When Ga substituting for In in GdInO3 (P63cm) (1 in 6) is calculated with MACE-MPA-0 (machine-learned potential), the substitutional energy is -0.64 eV.

When molybdenum at the titanium position in TiNbSi (P31m) (1 in every 9 substituted) is calculated with rev-vdW-DF2 (remark: doubtful: it includes the strain energy of another functional's geometry), the substitutional energy is 0.91 eV.

We ran HSE on chlorine at the selenium position in ordered Mg0.5Zn0.5Se0.25Te0.75 (Pm) (1 in every 4 substituted) (remark: doubtful: it includes the strain energy of another functional's geometry) and found that its substitutional energy is 0.89 eV.

When Br substituting for O (site 4 of 5) in Sr2Ta2O7 (Cmcm) (1 in 28) is calculated with r²SCAN, the substitutional energy is 4.26 eV.

When Li substituting for Au in A15 V3Au (Pm-3n) (1 in 8) is calculated with GGA-PBEsol, the substitutional energy is 1.82 eV.

We ran GGA-PBEsol on tin at the vanadium position (12-fold site) in LaVOSe2 (C2/m) (1 in every 6 substituted) and found that its substitutional energy is 1.55 eV.

When tin at the antimony position (site 2 of 5) in BiSb5S2Te7 (P1) (1 in every 10 substituted) is calculated with rev-vdW-DF2, the substitutional energy is -0.23 eV.

We ran GGA-PBEsol on tantalum at the niobium position in Rb2NbCl6 (Fm-3m) (1 in every 4 substituted) and found that its substitutional energy is -0.09 eV.